Simulation summary

Calculations on the aqueous oxidation of the Si-Ge bond of Si(OH)3-Ge(SiH3)3 (a cluster model of SiGe) by H2O2 (3 further explicit waters, etchant at 1 mol/L, multistep oxidation) with r2SCAN-D4/SMD//B3LYP-D4 (remark: this method missed its lab check; ωB97M-V's barriers for Ge and SiGe are far above those from measured etch rates) yield a Gibbs energy barrier at 25 °C (largest rise from the reactants or any minimum reached first) of 53.7 kJ/mol and a log10 of the Eyring rate per bond in s⁻¹ (25 °C, 1 mol/L of etchant) of 3.4.
With r2SCAN-D4/SMD//B3LYP-D4, we obtain for the aqueous cleavage of the Hf-O bond of Hf(OH)3-OTi(OH)3 (a cluster model of doped or mixed HfO2) by HF (3 further explicit waters, etchant at 1 mol/L, an alternative to the lowest path found, a path on which the metal first binds the new group) (remark: this method missed its lab check; the metal has fewer neighbors than in many solids, so may react far more easily than its film; the metal may hold too few waters; ωB97M-V's barriers on metals are below measured ones; forms with a further bridge, which can be much lower, were left out) a Gibbs energy barrier at 25 °C (largest rise from the reactants or any minimum reached first) of 76.8 kJ/mol.
With r2SCAN-D4/SMD//B3LYP-D4, we obtain for the aqueous cleavage of the Si-O bond of SiF₃-OSi(CH₃)₃ (a cluster model of a silylated oxide or low-k film) by water (3 additional explicit water molecules, pure water, associative mechanism) (remark: this method missed its lab check) a Gibbs energy barrier at 25 °C (largest rise from the reactants or any minimum reached first) of 38.5 kJ/mol and a log10 of the Eyring rate per bond in s⁻¹ (25 °C, in pure water) of 6.1.
Calculations on Ge–O bond cleavage by HCl in the germanium silicate cluster model GeF₃-OSi(OH)₃ in aqueous solution (1 M pre-complexed etchant, +3 explicit H2O, associative route) with ωB97M-V/C-PCM//B3LYP-D4 (remark: this method missed its lab check) yield a Gibbs energy barrier at 25 °C (largest rise from the reactants or any minimum reached first) of 33.1 kJ/mol and a log10 of the Eyring rate per bond in s⁻¹ (25 °C, 1 mol/L of preassociated etchant) of 7.0.
With ωB97M-V/C-PCM//B3LYP-D4, we obtain for the aqueous oxidation of the Si-Si bond of SiH(OH)-SiH2 in the ring SiH(OH)(SiH2)5 (a cluster model of amorphous silicon) by H2O2 (3 further explicit waters, etchant at 1 mol/L, multistep oxidation) (remark: this method missed its lab check) a Gibbs energy barrier at 25 °C (largest rise from the reactants or any minimum reached first) of 96.0 kJ/mol and a log10 of the Eyring rate per bond in s⁻¹ (25 °C, 1 mol/L of etchant) of -4.0.
With r2SCAN-D4/SMD//B3LYP-D4, we obtain for the aqueous cleavage of the Sn-O bond of Sn(CH3)(OH)2-OSn(OH)2CH3 (a cluster model of a tin-oxo resist) by HCl (3 further explicit waters, etchant at 1 mol/L, its parts already together, a path on which the metal first binds the new group) (remark: this method missed its lab check; the vibrations don't confirm a saddle; the metal has fewer neighbors than in many solids, so may react far more easily than its film; the metal may hold too few waters; ωB97M-V's barriers on metals are below measured ones; forms with a further bridge, which can be much lower, were left out) a Gibbs energy barrier at 25 °C (largest rise from the reactants or any minimum reached first) of 19.2 kJ/mol and a log10 of the Eyring rate per bond in s⁻¹ (25 °C, 1 mol/L of preassociated etchant) of 9.4.
Calculations on B-O bond breaking by aqueous HF etchant in a B(OH)₂-OSi(OH)₃ cluster model of BSG (borosilicate glass) (with 1 more explicit water and 1 M etchant, adduct-forming associative path) with PBE0-D3(BJ)/SMD//B3LYP-D4 (remark: this method missed its lab check) yield a Gibbs energy barrier at 25 °C (largest rise from the reactants or any minimum reached first) of 68.9 kJ/mol and a log10 of the Eyring rate per bond in s⁻¹ (25 °C, 1 mol/L of etchant) of 0.7.
Calculations on the Si(OH)₂O(SiH₂O) ring + H₂F₃⁻ reaction (aqueous, Si-O cleavage at Si(OH)₂-O, strained SiO₂ cluster model) (extra explicit waters: 3, etchant: 1 M, mechanism: associative) with PBE0-D3(BJ)/SMD//B3LYP-D4 (remark: this method missed its lab check) yield a Gibbs energy barrier at 25 °C (largest rise from the reactants or any minimum reached first) of 24.8 kJ/mol and a log10 of the Eyring rate per bond in s⁻¹ (25 °C, 1 mol/L of etchant) of 8.4.
Calculations on aqueous Si-O scission with H₃PO₄ as the etching species (Si(OSiH₃)F₂-OSiH₃ cluster for SiO₂) (1 M etchant, 2 more waters treated explicitly, associative channel, distinct from the lowest-lying path found) with ωB97M-V/SMD//B3LYP-D4 (remark: this method missed its lab check) yield a Gibbs energy barrier at 25 °C (largest rise from the reactants or any minimum reached first) of 67.9 kJ/mol.
With ωB97M-V/C-PCM//B3LYP-D4, we obtain for the aqueous SiH₂F-SiH₃ + H2O reaction assisted by NH₃ (Si–Si cleavage in a cluster model of silicon) (1 M etchant, 3 more waters treated explicitly, associative channel, distinct from the lowest-lying path found) (remark: this method missed its lab check) a Gibbs energy barrier at 25 °C (largest rise from the reactants or any minimum reached first) of 47.3 kJ/mol.
With LC-ωPBE-D3(BJ)/SMD//B3LYP-D4, we obtain for the aqueous cleavage of the Si-O bond of Si(NH2)2(OH)-OSiH3 (a cluster model of silicon oxynitride) by H2F3⁻ (3 further explicit waters, etchant at 1 mol/L, an alternative to the lowest path found, associative path) (remark: this method missed its lab check) a Gibbs energy barrier at 25 °C (largest rise from the reactants or any minimum reached first) of 99.0 kJ/mol.
Calculations on the aqueous oxidation of the In-As bond of In(OH)2(H2O)-AsH2 (a cluster model of InAs) by H2O2 (4 further explicit waters, etchant at 1 mol/L, an alternative to the lowest path found, multistep oxidation) with PBE0-D3(BJ)/SMD//B3LYP-D4 (remark: this method missed its lab check; the metal has fewer neighbors than in many solids, so may react far more easily than its film; the metal may hold too few waters; ωB97M-V's barriers on metals are below measured ones) yield a Gibbs energy barrier at 25 °C (largest rise from the reactants or any minimum reached first) of 115.0 kJ/mol.
Calculations on the aqueous oxidation of the Si-Si bond of SiH(OH)-SiH2 in the ring SiH(OH)(SiH2)3 (a cluster model of amorphous silicon) by H2O2 (3 further explicit waters, etchant at 1 mol/L, multistep oxidation) with DLPNO-CCSD(T)/CBS//B3LYP-D4 plus ωB97M-V/SMD solvation (remark: this method missed its lab check) yield a Gibbs energy barrier at 25 °C (largest rise from the reactants or any minimum reached first) of 84.2 kJ/mol and a log10 of the Eyring rate per bond in s⁻¹ (25 °C, 1 mol/L of etchant) of -2.0.
With r2SCAN-D4/SMD//B3LYP-D4, we obtain for the oxidation of the Si–Si bond in the silicon cluster model Si(OH)₃–SiH₂F by aqueous peracetic acid (reactants plus 3 explicit H2O, etchant conc. 1 M, multistep oxidative route) (remark: this method missed its lab check; a lower path may exist) a Gibbs energy barrier at 25 °C (largest rise from the reactants or any minimum reached first) of 25.7 kJ/mol and a log10 of the Eyring rate per bond in s⁻¹ (25 °C, 1 mol/L of etchant) of 8.3.
Calculations on the aqueous cleavage of the Ga-N bond of GaCl2(H2O)-NH2 (a cluster model of GaN) by HF (3 further explicit waters, etchant at 1 mol/L, a path on which the metal first binds the new group) with ωB97M-V/SMD//B3LYP-D4 (remark: this method missed its lab check; the metal has fewer neighbors than in many solids, so may react far more easily than its film; the metal may hold too few waters; ωB97M-V's barriers on metals are below measured ones) yield a Gibbs energy barrier at 25 °C (largest rise from the reactants or any minimum reached first) of 41.8 kJ/mol and a log10 of the Eyring rate per bond in s⁻¹ (25 °C, 1 mol/L of etchant) of 5.5.
With PBE0-D3(BJ)/SMD//B3LYP-D4, we obtain for the aqueous oxidation of the Si-As bond of SiH2(OH)-AsH2 (a cluster model of arsenic-doped silicon) by H2O2 with HCl (3 extra explicit water molecules, etchant 1 M with components pre-complexed, non-lowest alternative, multi-step oxidation) (remark: this method missed its lab check) a Gibbs energy barrier at 25 °C (largest rise from the reactants or any minimum reached first) of 74.9 kJ/mol.
Calculations on OH⁻-induced splitting of Ge(SiH₃)(OH)F-SiH₃ (SiGe model cluster) at its Ge–Si bond under aqueous conditions (extra explicit waters: 3, etchant: 1 M, mechanism: associative) with ωB97M-V/C-PCM//B3LYP-D4 (remark: this method missed its lab check; ωB97M-V's barriers for Ge and SiGe are far above those from measured etch rates) yield a Gibbs energy barrier at 25 °C (largest rise from the reactants or any minimum reached first) of 86.8 kJ/mol and a log10 of the Eyring rate per bond in s⁻¹ (25 °C, 1 mol/L of etchant) of -2.4.
With ωB97M-V/SMD//B3LYP-D4, we obtain for Si-H scission by HF (aq., Si(SiH₃)₃-H cluster for Si) (1 M etchant, 2 more waters treated explicitly, direct channel with no intermediate adduct, distinct from the lowest-lying path found) (remark: this method missed its lab check) a Gibbs energy barrier at 25 °C (largest rise from the reactants or any minimum reached first) of 136.4 kJ/mol.
With ωB97M-V/C-PCM//B3LYP-D4, we obtain for Si–H oxidation in Si(SiH₃)₃–H (Si model cluster) by HO₂⁻(aq) (4 extra explicit H2O, [etchant] = 1 M, one-step oxidation, not the lowest path found) (remark: this method missed its lab check; probably too high, as this functional overestimates saddles with a long O-O bond) a Gibbs energy barrier at 25 °C (largest rise from the reactants or any minimum reached first) of 94.4 kJ/mol.
Calculations on the aqueous oxidation of the Ga-As bond of Ga(OH)2(H2O)-AsH2 (a cluster model of GaAs) by H2O2 (6 further explicit waters, etchant at 1 mol/L, an alternative to the lowest path found, one-step oxidation) with LC-ωPBE-D3(BJ)/SMD//B3LYP-D4 (remark: this method missed its lab check; a closed shell was kept, though an open one is lower; the metal has fewer neighbors than in many solids, so may react far more easily than its film; the metal may hold too few waters; ωB97M-V's barriers on metals are below measured ones) yield a Gibbs energy barrier at 25 °C (largest rise from the reactants or any minimum reached first) of 163.5 kJ/mol.
With LC-ωPBE-D3(BJ)/SMD//B3LYP-D4, we obtain for the H₃O⁺-promoted hydrolysis of the Si–N bond of the Si3N4 model cluster Si(NHSiH₃)(NH₂)₂-NH₂ in water (extra explicit waters: 3, etchant: 1 M, mechanism: associative) (remark: this method missed its lab check; ωB97M-V's Si-N barriers are far below those from measured etch rates) a Gibbs energy barrier at 25 °C (largest rise from the reactants or any minimum reached first, even off the path) of 29.7 kJ/mol.
With PBE0-D3(BJ)/SMD//B3LYP-D4, we obtain for the aqueous cleavage of the Si-Si bond of SiH(OH)-SiH2 in the ring SiH(OH)(SiH2)5 (a cluster model of amorphous silicon) by HF (extra explicit waters: 3, etchant: 1 M, mechanism: associative) (remark: this method missed its lab check) a Gibbs energy barrier at 25 °C (largest rise from the reactants or any minimum reached first) of 83.7 kJ/mol and a log10 of the Eyring rate per bond in s⁻¹ (25 °C, 1 mol/L of etchant) of -1.9.
With ωB97M-V/SMD//B3LYP-D4, we obtain for the hydrolytic cleavage of the Si–O bond in aqueous Si(OH)₃-OH (+4 explicit H2O, pure H2O, associative, not the lowest path found) (remark: this method missed its lab check) a Gibbs energy barrier at 25 °C (largest rise from the reactants or any minimum reached first) of 89.2 kJ/mol.
Calculations on the aqueous cleavage of the Si-O bond of Si(OSiH3)3-OSiH3 (a cluster model of SiO2) by two HF (3 further explicit waters, etchant at 1 mol/L, its parts already together, associative path) with ωB97M-V/C-PCM//B3LYP-D4 (remark: this method missed its lab check) yield a Gibbs energy barrier at 25 °C (largest rise from the reactants or any minimum reached first) of 77.7 kJ/mol and a log10 of the Eyring rate per bond in s⁻¹ (25 °C, 1 mol/L of preassociated etchant) of -0.8.